amorphous InGaZnO4 with a low mass density of 5.24 g cm⁻³, Zn atom (neighbours O at 1.93, 1.94 and 1.98 Å; H at 1.71 Å; nearest metal Zn at 2.87 Å; 1.71 Å from the defect) at an O vacancy holding one H (charge 0; as H on metal; the missing O was bonded to 2 Ga and 1 Zn; nearest metals Zn at 1.6 Å, Ga at 1.9 Å, Ga at 2.7 Å, Zn at 2.8 Å and Zn at 3.6 Å) by r2SCAN (remark: not checked against measurements; a learned potential made the glass; the isotropic part lacks core polarization; this form is never the stable one in HSE06) → ⁶⁷Zn isotropic hyperfine parameter A_iso 24.8 MHz, smallest-magnitude principal component of the zinc-67 hyperfine interaction 22.3 MHz, intermediate-magnitude ⁶⁷Zn A-tensor principal component 23.1 MHz, largest-magnitude principal component of the zinc-67 hyperfine interaction 28.9 MHz
amorphous mixed oxide of indium, gallium and zinc in the atomic proportions 4:1:1, O atom (bonded to 4 In; 2.72 Å from the defect) at an O vacancy holding one H (charge -1; as H on metal; the missing O was bonded to 3 In; nearest metals In at 1.4 Å, In at 2.2 Å, In at 2.6 Å, In at 3.6 Å and Ga at 3.8 Å) by LAK on r2SCAN geometries (remark: such values missed their lab check; a learned potential made the glass; metals trap two of the electrons, and in HSE06 such forms are almost never as stable as charge +1; includes a lasting rearrangement of the glass) → nuclear quadrupole coupling constant C_Q of ¹⁷O -2.23 MHz
Cu4 cluster on H-terminated Si(110) (one H per top Si atom), lowest-energy geometry found, no chemical reaction with the support by rev-vdW-DF2 (remark: the same calculation in r2SCAN+rVV10 missed its lab check; includes a change of depth between the clusters; rests on an intact structure that is metastable against reacting with the surface) → energy to remove one atom from the cluster as an isolated adatom 1.37 eV, E_frag (2 + 2 atoms, fragments adsorbed) 1.32 eV
α-cristobalite SiO2(101) with 4.9 single silanols per nm², gain peak (mostly the Si-O stretch of O bonded to Hf and Si) in the infrared difference spectrum (after less before, reacting groups only, field normal to the surface, 20 cm-1 line width) of the step O-H* + Hf(MeCp)2Me(OMe) → O-Hf(MeCp)Me(OMe)* + MeCpH, 1.6 nm² cell by r2SCAN+rVV10 (remark: not checked against measurements; the product may have lower forms) → IR intensity increase ΔI per cell, as one line of the same peak height 400 km/mol
the gas-phase dissociative ionization e⁻ + Co(acac)(C2H4) → Co(acac) + C2H4⁺ + 2 e⁻, acac: acetylacetonato by B2GP-PLYP-D3(BJ)//ωB97X-D3(BJ) (remark: not checked against measurements; spin-contaminated; an electronic state is unsure) → 0 K thermochemical limit for the reaction 12.05 eV
hydroxylated α-Al2O3(1-102) slab bearing 4.1 terminal and 4.1 bridged OH per square nanometer of surface, band of the bend of OH bonded to three Al (the 4th highest in wavenumber of 4 such; 2 modes per cell) at the reacting site after the step O-H* + SiMe3(NMe2) → O-SiMe3* + HNMe2, slab model with a cell area of 1.2 nm² by PBEsol (remark: not checked against measurements; the product may have lower forms; rough, from few k-points) → infrared intensity per cell, sum of the two in-plane polarizations 200 km/mol
Mg at the Mo(110)/TaN(0001) coincidence interface with N-terminated WC-type TaN, 1 solute per 1.05 nm², 15:14 surface unit cell match, twist angle 0.4°, TaN strain 1.4% and -0.7% by RPBE (remark: the same calculation in r2SCAN missed its lab check; an idealized interface, with no sites tried inside the TaN; the fracture surfaces are metastable) → Rice-Wang embrittlement energy per solute atom, signed negative for embrittlers and positive for cohesion enhancers, solute ending up on the Mo fracture surface -0.63 eV
clean GaAs(110), surface Ga atom (bonded to 3 As, and to Cl of the adsorbate; 0.2 Å below the adsorbate-free surface's top heavy atom) beside reacted SiHCl3 (split into Cl2HSi (on As) and Cl (on Ga)), θ = 0.74 nm⁻² by HSE06 ΔSCF on r2SCAN+rVV10 geometries (remark: its lab check passed, but had no case like this; other products may be lower) → Ga 2p3/2 relative binding energy (substrate line set to zero) 0.17 eV